Simulation summary

Pd₂LaAs₂ (P4/mmm)
functional: r²SCAN
min. optical phonon freq. at Γ (imag. as negative): 75.07 cm⁻¹

ZnHgCdS₃ (P3m1)
functional: PBE+D3(BJ)
min. optical phonon freq. at Γ (imag. as negative): 27.68 cm⁻¹

wurtzite InAs
functional: LDA
min. optical phonon freq. at Γ (imag. as negative): 39.19 cm⁻¹

TaZnSb₂ (R3m)
functional: PET-OMAD-S (machine-learned potential)
min. optical phonon freq. at Γ (imag. as negative): 13.94 cm⁻¹